{"compound": "3-fold coordinated VO with a neighboring Sc atom in HfO2 for Δμ(O) = −2 eV", "method": "VASP (PBEsol, Makov-Payne)", "depth of the first electron [eV]": 1.11, "relaxation energy of the first electron [eV]": 1.04, "binding energy [eV]": 0.920}